| crystal | symmetry | case | functional | work function [eV] |
|---|---|---|---|---|
| AgZr₂ | No. 139 | (001)-oriented surface, 6.1 Å thick film | PBEsol | 3.84 |
| Si₂Sr | No. 166 | (112̄0)-oriented surface, 7.8 Å thick film | r²SCAN+D3(BJ) | 2.93 |